Calculated properties

Cu2RhGeSe4 [I-42m], (001)-oriented surface; DFT (r2SCAN); energy of hydrogen adsorption with the regularized-restored SCAN (r²SCAN) functional: -0.24 eV
Ni9CdInSnN3 [R3m], (0001)-oriented surface; DFT (r2SCAN); energy of hydrogen adsorption with the regularized-restored SCAN (r²SCAN) functional: -1.23 eV
In2Zr6C3S6 [R-3], (0001)-oriented surface, slab: large; DFT (r2SCAN); energy of hydrogen adsorption with the regularized-restored SCAN (r²SCAN) functional: 0.68 eV
C40 niobium disilicide [P6222], (0001)-oriented surface, slab: large; DFT (r2SCAN); energy of hydrogen adsorption with the regularized-restored SCAN (r²SCAN) functional: -0.38 eV
ZrGa2 [P63/mmc], (11-20)-oriented surface; DFT (r2SCAN); energy of hydrogen adsorption with the regularized-restored SCAN (r²SCAN) functional: -0.58 eV
Ir4Hg2Al3 [I4/mmm], (001) surface, slab: large; DFT (r2SCAN); energy of hydrogen adsorption with the regularized-restored SCAN (r²SCAN) functional: 0.32 eV; energy of oxygen adsorption with the regularized-restored SCAN (r²SCAN) functional: 1.81 eV; difference in adsorption energies (H minus O) at the r²SCAN level: -1.49 eV
Cu3Cd2Ga [P63/mmc]; DFT (r2SCAN); energy of hydrogen adsorption with the regularized-restored SCAN (r²SCAN) functional: -0.27 eV
Cu15O8 [R-3m], (10-11)-oriented surface, slab: large; DFT (r2SCAN); energy of hydrogen adsorption with the regularized-restored SCAN (r²SCAN) functional: -0.60 eV; energy of sulfur adsorption with the regularized-restored SCAN (r²SCAN) functional: -0.52 eV; difference in adsorption energies (H minus S) at the r²SCAN level: -0.08 eV